First-principles data

triclinic CrTi₂O₅ in P1̄ was studied in r2SCAN+U, where its bulk elastic modulus equals 204 GPa.
Within HSE06, trigonal Rb₃Pa₂PuO₉ in P3̄m1 is found to have a calculated bandgap of 2.9 eV.